Simulation summary

- ordered Sn0.125Si0.875 [I-42m], (001)-plane biaxial strain: -2%: HSE03 computed Eg (direct) 1.083 eV